compound & symmetry & functional & wavenumber of the most intense Raman band [1/cm] & strongest Raman peak area as % of total spectral area & Raman efficiency dS/dΩ of the most intense line [×10⁻⁹ per cm per sr] & total Raman scattering efficiency [×10⁻⁹ per cm per sr] & isotropic average of the electronic dielectric tensor & measured \\
\hline
orthorhombic B$_{4}$BaS$_{7}$ & Pmn2$_{1}$ & r2SCAN meta-GGA & 348 & 10 & 97 & 1000 & 5.94 & - \\
rhombohedral Li$_{2}$O$_{6}$TeZr & R3 & r2SCAN meta-GGA & 810 & 24 & 160 & 680 & 3.97 & - \\
LiSrB3S6 & Cc & r2SCAN meta-GGA & 324 & 12 & 130 & 1100 & 4.07 & - \\
Cd2ZnTe2Se & Cmc21 & r2SCAN+rVV10 and r2SCAN & 123 & 42 & 450 & 1100 & 7.15 & - \\
hexagonal O$_{3}$Y$_{2}$ & P-3m1 & r2SCAN meta-GGA & 503 & 47 & 120 & 250 & 4.11 & O3Y2 (Ia-3): electronic permittivity = 3.7 (square of refractive index) \\
monoclinic AgAsHgS$_{3}$ & Cc & r2SCAN meta-GGA & 228 & 18 & 4000 & 22000 & 8.17 & - \\
orthorhombic Al$_{2}$Cs$_{2}$O$_{10}$Si$_{3}$ & Fdd2 & r2SCAN meta-GGA & 526 & 16 & 12 & 74 & 2.40 & - \\
cubic Mg$_{3}$N$_{2}$ & - & r2SCAN meta-GGA & 384 & 65 & 460 & 710 & 4.87 & - \\
CrVO4-type InO$_{4}$P & Cmcm & r2SCAN meta-GGA & 242 & 29 & 51 & 180 & 3.04 & - \\
W3MoSe4S4 & P3m1 & r2SCAN+rVV10 and r2SCAN & 346 & 30 & 1400 & 4900 & 11.56 & - \\
orthorhombic ordered Mg$_{0.5}$Hg$_{0.5}$Te & Pmn2$_{1}$ & r2SCAN+rVV10 and r2SCAN & 96 & 27 & 560 & 2100 & 7.84 & - \\
monoclinic Ag$_{2}$O$_{7}$P$_{2}$Pd & C2/c & r2SCAN meta-GGA & 371 & 23 & 1200 & 5100 & 3.78 & - \\
orthorhombic AsInS$_{3}$ & Cmc2$_{1}$ & r2SCAN+rVV10 and r2SCAN & 147 & 17 & 5200 & 30000 & 9.15 & - \\
triclinic Ca$_{4}$GeO$_{20}$Si$_{3}$Ti$_{4}$ & P1 & r2SCAN meta-GGA & 51 & 53 & 1600 & 3100 & 4.15 & - \\
monoclinic O$_{5}$SrTi$_{2}$ & C2 & r2SCAN meta-GGA & 554 & 8 & 370 & 4400 & 4.78 & - \\
rhombohedral BiO$_{3}$Sc & R3c & r2SCAN meta-GGA & 158 & 26 & 830 & 3200 & 5.43 & - \\